Computed values

| formula | system | theory | remark | result |
|---|---|---|---|---|
| Si(100)-(2×1) passivated with one H per dimer atom, in which 5.1 H/nm² have been swapped for I | 1.18 nm² slab cell | RPBE//r2SCAN+rVV10 | r2SCAN+rVV10 missed its lab check on level shifts | ΔV_vac relative to the unmodified surface, referenced to the bulk-like potential in the slab interior 0.44 eV |
| process AsCl2(g) + e⁻ → AsCl(g) + Cl⁺(g) + 2e⁻ | - | r2SCAN-D4//ωB97X-D3(BJ) | not checked against measurements | Eth (thermochemical, 0 K) 16.27 eV |